Computed values

* fluorinated bixbyite Y2O3(111), with 3.1 bridging F per nm², surface Y atom (bonded to 3 O and 3 F; 1.3 Å below the surface's top heavy atom): r2SCAN ΔSCF on r2SCAN+rVV10 geometries (remark: its lab check passed, but had no case like this; less sure for a transition metal in a compound) Y 3d5/2 chemical shift referenced to the substrate's own Y 3d5/2 line 1.10 eV, Y 3d5/2 initial-state shift vs. the substrate line 0.90 eV, relaxation contribution to the Y 3d5/2 chemical shift with respect to the substrate peak 0.20 eV